DFT results

Formula & Symmetry & System & Functional & Remark & Ge 2p core-electron binding energy shift ΔCEBE referenced to defect-free bulk (initial-state model, mean of 2 atoms at a distance of 4.4 Å from the defect centre) [eV] \\
\hline
diamond-cubic Ge & Fd3̄m, no. 227 & complex formed by an interstitial H atom and substitutional Ga, expt. lattice, Q = 0 & DFT (r2SCAN) & such values missed their lab check; one k-point can split like atoms by about 0.3 eV & -0.07 \\